rutile TiO2 with 4 Hf for Ti in 8 formula units, one quasi-random cell, stress-free, space group Cm by DD-PBE0 on r²SCAN+rVV10 geometries (remark: not checked against measurements) → theoretical electronic band gap 3.9 eV
tetragonal (P42/nmc) HfO2 with uncompensated vacancies on 3.12% of the O sites, clamped to the polar phase's (111) plane at +2% biaxial strain, in its own lowest orientation, Hf32O62 cell by DFT (r2SCAN) (remark: not checked against measurements; the tetragonal cell is distorted, and is tetragonal only on average) → theoretical electronic band gap (counting any defect levels) 1.7 eV
tetragonal (P42/nmc) phase of ZrO2 doped with Co on 9.38% of cation sites, with 4.69% of the O sites vacant for charge compensation, stress-free, one quasi-random Zr29Co3O61 cell by HSE06 on r²SCAN+rVV10 geometries (remark: not checked against measurements) → theoretical electronic band gap (counting any defect levels) 4.2 eV
Pca21-phase ZrO2 doped with 6.25% Gd and 3.12% Ge (cation-site basis) and containing 1.56% compensating O vacancies (O-site basis), stress-free, one quasi-random Zr29Gd2GeO63 cell by hybrid DFT (HSE06) (remark: not checked against measurements; 4f levels left out) → theoretical electronic band gap (counting any defect levels) 5.2 eV